Calculated properties

formula  space group  case  theory  remark  result
K3LiPu2Se6  C2/m  -  r²SCAN+rVV10  -  electron effective mass along a 4.4 m_e; electron effective mass m_e* along the b direction 4.9 m_e
Ba5Au2Zn5  C2/m  -  r²SCAN  -  perceptual lightness L* 80; redness (a*) 0.00; b* 2; C* value in CIELAB color space 2
SmInSnBr6  P312  -  r²SCAN+rVV10  4f levels left out  convex hull distance ΔE_hull 56 meV per atom; density 4.34 g/cm3; SOC-corrected formation energy -1.345 eV atom⁻¹
Hg6TiAs4Cl7  Pa-3  -  r²SCAN+rVV10  -  average atomic basin volume of mercury from Bader analysis 25.7 Å^3; average atomic basin volume of titanium from Bader analysis 9.5 Å^3; average atomic basin volume of arsenic from Bader analysis 21.4 Å^3; average atomic basin volume of chlorine from Bader analysis 27.7 Å^3
InSiTe  R-3m  -  r²SCAN+rVV10  -  Pugh's ductility index (B/G) 1.51; longitudinal wave velocity 3.44 km s⁻¹; transverse speed of sound 2.04 km s⁻¹; v_m 2.26 km s⁻¹; T_D 217 K; minimum lattice thermal conductivity κ_min 0.43 W/mK
Ba3Al2UO8  P-3m1  -  r²SCAN+U shifted to the HSE06 gap  -  optical absorption edge at 1 μm⁻¹ (direct transitions only) 3.38 eV; computed absorption edge offset above E_g 0.11 eV; optical absorption edge at 10 μm⁻¹ (direct transitions only) 6.07 eV; optical absorption coefficient for vertical transitions at a wavelength of 589 nm 0.00 per μm; ideal solar cell efficiency for a 0.5 μm thick absorber with direct absorption only 1.0 %
NaNp2F7  C2/m  -  r²SCAN  -  m_e* (DOS) 17 m_e; N_c at 300 K 1.8e+21 cm^-3; energy of the next same-spin conduction band above the lowest conduction band 0.13 eV; m_h* (DOS) 22 m_e; VB effective density of states at 300 K 2.6e+21 cm^-3; separation of the two highest valence bands in the VBM spin channel 0.10 eV
CsTlMoCl6  P312  -  r²SCAN+U+rVV10  -  conduction-band effective mass 5.50 m_e
Sr2NiAsN  P4/mmm  -  r²SCAN  -  Sr 4d partial density of states at the Fermi level per eV per Sr atom 0.098; Ni 3d partial density of states at the Fermi level per eV per Ni atom 0.63; As 4s partial density of states at the Fermi level per eV per As atom 0.011; As 4p partial density of states at the Fermi level per eV per As atom 0.41; N 2p partial density of states at the Fermi level per eV per N atom 0.37
SrZnSbH  P4/nmm  -  r²SCAN  -  per-atom electron population of the occupied H(1s) states 1.6; normalized first moment of the occupied H 1s projected density of states about E_F -3.24 eV
Mn2GeSe4  I-42m  -  r²SCAN+rVV10  -  in-plane electron effective mass m*_ab 1.0 m_e; electron effective mass along the c axis 0.84 m_e
Sr6Au5P  Immm  -  r²SCAN  -  per-atom electron population of the occupied Au(5d) states 9.9; normalized first moment of the occupied Au 5d projected density of states about E_F -4.60 eV; per-atom electron population of the occupied P(3p) states 4.9; normalized first moment of the occupied P 3p projected density of states about E_F -2.04 eV
La3Pt2AgIn3  P-62m  -  r²SCAN  -  G-modulus 32.9 GPa; E-modulus 87.2 GPa; Poisson ratio 0.33; density 9.46 g/cm3; bulk modulus (K) 82.8 GPa; universal anisotropy index A^U 0.84
TiSiTe3  R-3  -  r²SCAN+rVV10  -  basal-plane hole effective mass 1.9 m_e; m_h* along c 25 m_e
Mg15Zr  P-6m2  -  r²SCAN  -  Zr 4d partial density of states at the Fermi level per eV per Zr atom 1.91
Sr3In4Al2  C2/m  -  r²SCAN  -  per-atom electron population of the occupied In(5s) states 1.2; normalized first moment of the occupied In 5s projected density of states about E_F -5.90 eV; per-atom electron population of the occupied In(5p) states 2.6; normalized first moment of the occupied In 5p projected density of states about E_F -2.18 eV; per-atom electron population of the occupied Al(3p) states 2.4; normalized first moment of the occupied Al 3p projected density of states about E_F -2.55 eV
CaEuPb2  P4/mmm  -  r²SCAN  -  reflectance (λ = 450 nm) 45 %; reflectance (λ = 550 nm) 54 %; reflectance (λ = 633 nm) 62 %; reflectance (λ = 650 nm) 63 %
neodymium hydroxide  P63/m  -  r²SCAN  4f levels left out  computed VBM–CBM gap 4.29 eV
PbInSnBr5  C2/c  -  r²SCAN+rVV10  -  EFG tensor eigenvalue V_zz for Sn -7.97 ×10²¹ V/m²; electric field gradient asymmetry η at the tin nucleus 0.27
RbSrMnCl5  C2/c  -  r²SCAN+U+rVV10  -  minimum manganese–chlorine bond distance d_min 2.37 angstrom; minimum strontium–chlorine bond distance d_min 2.77 angstrom; minimum rubidium–chlorine bond distance d_min 3.15 angstrom
ErPuI6  R-3  -  HSE06  4f levels left out  computed smallest direct band-gap energy E_g,dir 2.56 eV
Mg8NiAu2  C2/m  -  r²SCAN  -  average net Bader charge per Mg atom 1.44 e; average net Bader charge per Ni atom -4.27 e; average net Bader charge per Au atom -3.62 e
BaCuAmS3  Cmcm  -  r²SCAN  -  Cu quadrupolar coupling magnitude 9.82 MHz; position of the highest-frequency peak in the copper NQR spectrum 5.00 MHz
C10H6Cu3N16O4  P21/c  -  r²SCAN+rVV10  -  formation energy from the elements 0.03 eV atom⁻¹
RbKHfS3  C2/c  -  HSE06  -  computed smallest direct band-gap energy E_g,dir 3.40 eV; computed energy gap including spin-orbit interaction 3.16 eV; computed direct gap E_g,dir with spin-orbit coupling included 3.39 eV
La2PtSn4  Amm2  -  r²SCAN  -  wavelength of the dip in R(λ) 450 nm; dip reflectivity R_dip 46 %
Sr2RuNbO6  P4/mmm  -  r²SCAN  -  minimum niobium–oxygen bond distance d_min 1.94 angstrom; minimum ruthenium–oxygen bond distance d_min 2.00 angstrom; minimum strontium–oxygen bond distance d_min 2.69 angstrom
Rb3K3Te4Se2  P-62m  -  r²SCAN+rVV10  -  average net Bader charge per Rb atom 0.78 e; average net Bader charge per K atom 0.81 e; average net Bader charge per Te atom -0.79 e; average net Bader charge per Se atom -0.80 e
Cs2NaAcI6  Fm-3m  -  r²SCAN + SOC  -  valence-band spin splitting 0.00 meV; valence-band spin-splitting coefficient α 0.00 eV Å; magnitude of the conduction-band spin splitting 0.00 meV; spin-splitting parameter α of the conduction band 0.00 eV Å
Ba2Pd5Sb  I4mm  -  r²SCAN  -  minimum palladium–antimony bond distance d_min 2.59 angstrom; minimum barium–palladium bond distance d_min 3.20 angstrom
C10H12MnN2O8S2  P21/c  -  r²SCAN+rVV10  -  G-modulus 11.5 GPa; E-modulus 30.3 GPa; Poisson ratio 0.31; density 1.97 g/cm3; bulk modulus (K) 20.1 GPa; universal anisotropy index A^U 2.9
CrRuIr4  C2/m  193Ir Mössbauer spectrum  r²SCAN  -  mean IS (vs. metallic Ir) 0.61 mm/s